[HSE06 on r2SCAN geometries] a-InGaZnO4 (cooling rate 3 K/ps), Zn atom (bonded to 4 O; 3.85 Å from the defect) at an O vacancy holding one H (charge +1; as H on metal; the missing O was bonded to 1 In, 1 Ga and 2 Zn; nearest metals Zn at 1.8 Å, In at 2.2 Å, Zn at 2.3 Å, Zn at 3.0 Å and Ga at 3.1 Å) (remark: such values missed their lab check; a learned potential made the glass): quadrupole coupling C_Q of ⁶⁷Zn = -13.2 MHz